First-principles data

We ran LDA on rescaled PBEsol geometries on the A step (close-packed, with a square microfacet) on the (111) surface of Cu in Fm-3m (unreconstructed, one layer high) (remark: not checked against measurements; not resolved from the numerical error) and found that its inverse-square step repulsion constant A (A/w² contribution to the step energy per length at separation w) is -23 meV Å.
When a step running parallel to [011] on Al-terminated (100) terraces of cubic Ru-Al compound RuAl in Pm$\bar{3}$m (unreconstructed, one layer high) is calculated with RPBE on rescaled PBEsol geometries (remark: not checked against measurements; not resolved from the numerical error), the inverse-square step repulsion constant A (A/w² contribution to the step energy per length at separation w) is 224 meV Å.